Formula & Symmetry & Case & Theory & Remark & Result \\
\hline
(1 0 0)-oriented HfSnO$_4$ surface & Cmmm & 13.4 Å thick & rSCAN & doubtful: it includes the strain energy of another functional's geometry & surface energy γ 1.21 J m-2 \\
ordered MoS$_{0.5}$Se$_{1.5}$ & P3m1 & neutral point defect V$_{Mo}$ (next to 3 S and 3 Se), 24-atom simulation cell & DFT (LDA) & - & total spin moment m$_s$ of the cell 0.004 Bohr magnetons; maximum local spin moment 0.000 Bohr magnetons \\
AuAg3 & R-3m & - & PET-OMat-S (machine-learned potential) & - & V/N 17.8 A^3/atom \\
Cd2MnS3 & Imm2 & (010) surface, 12.1 Å film & DFT (PBEsol) & - & calculated bandgap 0.57 eV \\